DFT results

Formula & Symmetry & System & Method & Density of states within about 0.2 eV of the Fermi energy [states/eV per atom] \\
\hline
niobium phosphide (NbP) & P-6m2 & (11-20) slab, 11.6 Å thick layer & DFT-PBEsol & 0.525 \\
lithium silicide (Li2Si) & R-3m & (11-20) slab, 4.3 Å thick layer & DFT (LDA) & 0.278 \\